DFT results

## Co₂NiSn₂S₂ (No. 12)
MACE-MPA-0 (machine-learned potential) results
bulk modulus K: 98 GPa

## Pt₂Pd₂GeSi₃ (No. 6)
SevenNet-0 (machine-learned potential) results
bulk modulus K: 137 GPa

## Ir₂Au₂Ga₃Al₃ (No. 6)
PET-MAD-S 1.6 (machine-learned potential) results
bulk modulus K: 134 GPa

## In₄GaAs₂Sb₃ (No. 119)
SevenNet-0 (machine-learned potential) results
bulk modulus K: 40 GPa

## TiVMnNi (No. 99)
PET-OMat-S (machine-learned potential) results
bulk modulus K: 179 GPa

## LiCaP (No. 189)
PET-OMat-S (machine-learned potential) results
bulk modulus K: 49 GPa

## CoPtAl₂ (No. 225)
MACE-MPA-0 (machine-learned potential) results
bulk modulus K: 185 GPa

## Ba₃ZrHf₂O₉ (No. 164)
GGA-PBEsol results
bulk modulus K: 167 GPa

## Ge₂Si (No. 63)
GGA-PBEsol results
bulk modulus K: 72 GPa

## zinc-blende HgSe (F-43m)
LDA results
bulk modulus K: 57 GPa
experiment: bulk modulus = 50 GPa (zincblende)

## TiSiC₂ (No. 8)
SevenNet-0 (machine-learned potential) results
bulk modulus K: 192 GPa

## ordered AlP₀.₅As₀.₅ (No. 6)
PET-OMat-S (machine-learned potential) results
bulk modulus K: 74 GPa

## Hg4S3Se (P3m1)
r²SCAN results
bulk modulus K: 56 GPa

## rock-salt indium(II) selenide
MACE-MPA-0 (machine-learned potential) results
bulk modulus K: 34 GPa
experiment: bulk modulus = 51.2 GPa (rock-salt, high-pressure phase, extrapolated to zero pressure, powder XRD)

## perovskite magnesium metagermanate
SevenNet-l3i5 (machine-learned potential) results
bulk modulus K: 186 GPa
experiment: bulk modulus = 229 GPa (perovskite)

## ZnGeN₂ (zinc germanium dinitride) (No. 160)
PET-OMAD-S (machine-learned potential) results
bulk modulus K: 158 GPa